Simulation summary

Task: estimate the HSE06 result for a C dangling bond (backed by three C, a C on a Si site of the top layer) with added SH near the interface of SiO2 on the polar faces of 4H-SiC (model 4) (1.1 Å into the 4H-SiC from interface 1, the Si face, (0001), of 4H-SiC against SiO2) (remark: one site in one model; the passivant also bonds to other atoms; its rebonding leaves an atom further out short of a bond; its depth differs with its charge).
Answer: net spin moment (charge state +2) 0.00 μB

Task: estimate the HSE06+D3(BJ) result for a Mo vacancy near the interface of amorphous HfO₂ on monolayer MoS₂ (3.0 Å into the monolayer MoS2 from interface 1, at a site bonded to 6 S) (remark: one site in one model; the carrier is trapped on other atoms nearby).
Answer: net spin moment (charge state -2) 0.00 μB and shortest distance across the vacancy, S-S (charge state -2) 2.03 Å

Task: estimate the HSE06+D3(BJ) result for a V_S–Cl complex near the a-HfO₂/1L-WS₂ interface (1.5 Å into the monolayer WS2 from interface 1) (remark: one site in one model).
Answer: net spin moment (charge state 0) 1 μB, length of the Cl atom's shortest bond, to W (charge state 0) 2.478 Å, intrinsic atomic orbital (IAO) charge of the Cl atom (charge state 0) -0.19 e and largest Hirshfeld spin of one atom, on W (charge state 0) 0.63 μB

Task: estimate the r2SCAN result for a single Sn atom inserted into the a-Si:H network at 10 at.% H (charge 0, mean over cells) (remark: a learned potential made the glass; a saddle is unconfirmed).
Answer: net spin moment (at the transition state of migration) 0.0 μB, distance from Sn to its nearest atom (at the transition state of migration) 2.53 Å and strain energy of the glass (at the transition state of migration) 2.49 eV

Task: estimate the HSE06 result for W on Ga's site with added H near the interface of amorphous Al2O3 on β-Ga2O3(-201) (0.3 Å into the β-Ga2O3 from interface 1) (remark: one site in one model; the passivant doesn't stay bonded at the defect).
Answer: net spin moment (charge state +2) 2 μB and largest Hirshfeld spin of one atom, on W (charge state +2) 1.51 μB

Task: estimate the HSE06 result for a vacant Si site with added H near the interface between amorphous SiO₂ and the amorphous InGaZnO₄ beneath it (1.8 Å into the amorphous SiO2 from interface 1) (remark: one site in one model).
Answer: net spin moment (charge state 0) 1 μB, length of the H atom's shortest bond, to O (charge state 0) 0.979 Å, intrinsic atomic orbital (IAO) charge of the H atom (charge state 0) 0.40 e and largest Hirshfeld spin of one atom, on O (charge state 0) 0.51 μB

Task: estimate the HSE06 result for an O vacancy with 2 N in place of 2 O beside it near the interface of monoclinic HfO2(001) on amorphous SiO2 (0.2 Å into the monoclinic HfO2 from interface 1) (remark: one site in one model; involves a charge at which two N have bonded as N2 or its anion; the defect moves or rebonds away from this site).
Answer: net spin moment (charge state +3) 1 μB and largest Hirshfeld spin of one atom, on N (charge state +3) 0.49 μB

Task: estimate the HSE06 result for an N dangling bond backed by two Al and one Ga, with the N replaced by Se, near the SiO₂/polar Al₀.₂₅Ga₀.₇₅N interfaces (1.0 Å into the Al0.25Ga0.75N from interface 2, the N face, (000-1), of Al0.25Ga0.75N against SiO2) (remark: one site in one model; its depth differs with its charge).
Answer: net spin moment (charge state +2) 0.00 μB, length of the Se atom's shortest bond, to O (charge state +2) 1.855 Å and intrinsic atomic orbital (IAO) charge of the Se atom (charge state +2) 0.46 e

Task: estimate the HSE06-D3(BJ) on r²SCAN+rVV10 geometries result for one H atom on free-standing monolayer h-BN with a four-atom hole (one B and its three neighbours) (at the transition state for passing through) (remark: bonds of the sheet break open).
Answer: net spin moment 1 μB and calculated gap between the filled and empty levels at Γ (in a periodic sheet of 68 atoms) 1.47 eV

Task: estimate the HSE06 result for the C interstitial near the Al₂O₃/4H-SiC(0001) interface (1.7 Å into the 4H-SiC from interface 2, the C face, (000-1), of 4H-SiC against Al2O3, bonded to 2 C at charge +2, bonded to 2 C + 1 Si at charge -2) (remark: one site in one model; the defect moves or rebonds away from this site).
Answer: net spin moment (charge state +1) 1 μB, length of the C atom's shortest bond, to C (charge state +1) 1.369 Å, intrinsic atomic orbital (IAO) charge of the C atom (charge state +1) 0.00 e and largest Hirshfeld spin of one atom, on C (charge state +1) 0.32 μB

Q: What does HSE06 give for N on O's site with added H near the interface of amorphous Al2O3 on amorphous InGaZnO4 (2.5 Å into the amorphous InGaZnO4 from interface 1) (remark: one site in one model; the passivant doesn't stay bonded at the defect)?
A: The net spin moment (charge state +6) is 0.00 μB.

Task: estimate the HSE06 result for an interfacial N dangling bond backed by two Si and one Al, with H added, in Si₃N₄ on the polar faces of Al₀.₂₅Ga₀.₇₅N (1.1 Å into the amorphous Si3N4 from interface 1, the metal face, (0001), of Al0.25Ga0.75N against Si3N4) (remark: one site in one model).
Answer: net spin moment (charge state 0) 0.00 μB